First-principles data

We ran r2SCAN+rVV10 shifted to the HSE06 gap on Pt3TeS8 (R-3m, rhombohedral) and found that its calculated energy difference ΔE (absorption onset minus band gap) is 0.06 eV, its threshold energy for direct absorption of 10 per micrometer is 0.94 eV, its direct optical absorption coefficient α at λ = 589 nm is 9.5 per μm and its ideal solar cell efficiency η (thickness L = 0.5 μm, direct absorption) is 21.8 %.